Simulation summary

- La6Rh3C (P21/c): r2SCAN partial DOS of La 5d states at E_F per eV and La atom 0.70, partial DOS of La 4f states at E_F per eV and La atom 0.063, partial DOS of Rh 4d states at E_F per eV and Rh atom 0.20, partial DOS of C 2p states at E_F per eV and C atom 0.23
- La9Co2In3 (P-3m1): r2SCAN 400–700 nm absorption cross section per volume of a sphere in water in the small-particle limit 17 μm²/μm³, 700–1350 nm absorption cross section per volume of a sphere in water in the small-particle limit 5.6 μm²/μm³
- Sc2Zn6Sn3 (P-62m): r2SCAN L* value 84, redness (a*) 1, b* value 0.00, CIELAB chroma C* 1
- W2TeSeS2 (P3m1): r2SCAN+rVV10 occupation n_5d per W atom 5.0, W 5d-band center vs. VBM (occupied states) -3.83 eV, occupation n_5s per Te atom 1.8, Te 5s-band center vs. VBM (occupied states) -11.59 eV, occupation n_5p per Te atom 4.1, Te 5p-band center vs. VBM (occupied states) -3.65 eV
- Ta2O5 (Cm): r2SCAN B/G 1.89, longitudinal sound velocity v_L 5.55 km/s, shear wave velocity 3.09 km/s, mean sound velocity v_m 3.45 km/s, θ_D 439 K, amorphous limit of the lattice thermal conductivity 1.2 W/(m K) [experimental value: Ta2O5 (phase not stated): longitudinal speed of sound 4.8 km/s (textured sputtered film, surface acoustic waves), transverse speed of sound 2.6 km/s (textured sputtered film, surface acoustic waves)]
- Ni4Pd15Au (P4/mmm): r2SCAN N(E_F) with SOC 1.04 per eV per atom
- Y2Pd2Bi (P4/mbm): r2SCAN bare intraband plasma frequency ħω_p 4.44 eV, smallest eigenvalue of the unscreened plasma frequency tensor 3.33 eV, lowest bulk plasmon energy 12.02 eV, percentage of solar radiation absorbed by an opaque slab 42 %, luminous transmittance of a 10 nm thick film 25 %, width of the hyperbolic region 0.00 eV
- C13H15N3O2S (P-1): r2SCAN+rVV10 shifted to the HSE06 gap n_∞ 1.71, high-frequency dielectric constant ε_∞ 2.91, real part of the complex refractive index at 589 nm 1.74, zero-frequency electronic birefringence Δn(0) 0.263, birefringence at a wavelength of 589 nm 0.290, V_d 34
- Na8OBr3Cl3 (R-3m): r2SCAN+rVV10 shifted to the HSE06 gap index of refraction at 589 nm for light polarized perpendicular to the c-axis 1.59, index of refraction for c-polarized light (589 nm) 1.60
- NaZnPO4 (I-4): r2SCAN shifted to the HSE06 gap n_∞ 1.54, high-frequency dielectric constant ε_∞ 2.37, real part of the complex refractive index at 589 nm 1.55, zero-frequency electronic birefringence Δn(0) 0.011, birefringence at a wavelength of 589 nm 0.011, V_d 69
- Y2ZrPt9 (P4/mmm): r2SCAN zz component of the Y electric-field-gradient tensor in its principal axis system 0.48 ×10²¹ V/m², quadrupole asymmetry parameter for yttrium 0.00, zz component of the Zr electric-field-gradient tensor in its principal axis system -1.23 ×10²¹ V/m², quadrupole asymmetry parameter for zirconium 0.00, modulus of the zirconium nuclear quadrupole coupling e²Qq/h 5.25 MHz, max. NQR freq. (Zr) 1.58 MHz
- Rh4Ir5 (I4/mmm): r2SCAN atomic volume 14.0 A^3/atom